Calculated properties

triclinic In(SeO3)F (P-1) was studied in r2SCAN, where its effective electron mass at 33° to the a* axis equals 0.70 mₑ, its effective electron mass at 21° to the [1−1−1] direction equals 0.75 mₑ and its effective electron mass at 5° to the [110] direction equals 1.3 mₑ.

monoclinic RhPTe (P21/c) was studied in r2SCAN, where its effective mass of electrons along the crystallographic b axis equals 0.47 mₑ, its effective mass m_n* for electrons 5° away from the a axis equals 0.63 mₑ and its effective mass of electrons at an angle of 5° to the normal of the ab plane equals 0.90 mₑ.

Within r2SCAN+U, orthorhombic divanadium trioxide (Pbca) is found to have an effective mass of electrons along the crystallographic b axis of 3.4 mₑ and a m_e*[100] of 8.2 mₑ.

Within r2SCAN+U+rVV10, monoclinic V2Cl3F (C2/m) is found to have an effective mass of electrons along the crystallographic b axis of 3.6 mₑ and a m_e* along c of 6.8 mₑ.